Calculated properties

revPBE run on orthorhombic TaSi3Ge4 in Amm2, orthorhombic finished: DOS within ~0.2 eV of E_F = 0.339 states/eV per atom
DFT (PBEsol) run on tetragonal ordered Mg0.5Hg0.5S in P-4m2, tetragonal, on the lattice of CdHgS2 finished: ⟨d_NN⟩ = 2.515 Å, mean bond length between the Mg site and its 4 nearest neighbours = 2.492 Å
r2SCAN meta-GGA run on cubic Laves phase ScAl2 finished: formation energy from the elements = -0.54 eV atom⁻¹; vs measured: formation enthalpy -141.6 kJ/mol (reaction calorimetry)
DFT (PBE) run on monoclinic ordered Hf0.5Ti0.5Ge0.5Si1.5 in C2, monoclinic finished: DOS within ~0.2 eV of E_F = 0.350 states/eV per atom
DFT (PBE) run on SnHgSe2 in R-3m finished: atomic volume = 26.2 Å3/atom
DFT (PBE) run on hexagonal Hf3Ta2WN6 in P-6, hexagonal, +1.2% uniaxial strain along [1-100] finished: computed energy band gap = 0.00 eV
PW91 run on hexagonal Ta6BSi2 in P-62m, hexagonal finished: density of states at the Fermi energy = 0.979 states/eV per atom
vdW-DF run on hexagonal RhCo in P-6m2, hexagonal, -2.4% biaxial strain in the (10-10) plane finished: net magnetic moment μ = 1.26 μB per atom